DFT results

Formula, Case, Functional, Mixing enthalpy ΔH_mix with respect to Bi₅SbTe₉ and Bi₅SbSe₉ in the same 2D structure [meV atom⁻¹]
Bi₅SbTe₈Se, two-dimensional crystal, DFT-PBEsol, 5.295